When Au (fcc) sigma-9 (221)[11̄0] symmetric tilt boundary containing Bi (one solute atom per 0.77 nm²) is calculated with DFT (r2SCAN) (remark: not checked against measurements), the free-surface segregation energy from a substitutional site in bulk Au (negative if bound) (solute at its most stable site on either fracture surface) is -1.52 eV.